Task: estimate the r2SCAN result for Sn at the Σ9 (114)[1-10] symmetric tilt grain boundary in fcc Ir (substituting for Ir, 0.8 solute atoms per nm²) (remark: a lower structure may exist).
Answer: shortest Sn-Ir contact 2.75 Å, Bader charge of the Sn solute 1.09 e and grain boundary expansion relative to the clean boundary, measured along the boundary normal 0.03 Å